| compound | symmetry | case | functional | remark | result |
|---|---|---|---|---|---|
| ZrSiSe | P4/nmm | dilute In dopant | DFT (r2SCAN) | it replaces Si; with a chemical potential of -0.46 eV for the replaced atom | heat of solution with respect to the pure elemental solute 0.89 eV |
| Pt2ZrGa | Cmcm | dilute Cu solute | DFT (r2SCAN) | it replaces Ga; with a chemical potential of -0.72 eV for the replaced atom | heat of solution with respect to the pure elemental solute 0.32 eV |
| rhombohedral Bi | - | dilute Cu dopant | r2SCAN+rVV10 | it replaces Bi | heat of solution with respect to the pure elemental solute 1.64 eV; solution energy E<sub>sol</sub> at solute saturation 1.64 eV; change in volume on solute incorporation -25.6 Å³ per solute atom |
| rock-salt VN | Fm-3m | dilute O solute on N's site | DFT (r2SCAN) | with a chemical potential of -1.58 eV for the replaced atom | heat of solution with respect to the pure elemental solute -3.62 eV |